Computed values

BN in Fmm2, sheet, 4 layers
functional: HSE06
E_vac − E_CBM: 1.50 eV
measured: BN (cubic, F-43m): electron affinity = -0.3 eV